Computed values

At the r2SCAN level, PtAuAg2 [R-3m] (4 + 4 superlattice) shows a volume of 16.7 Å³/atom.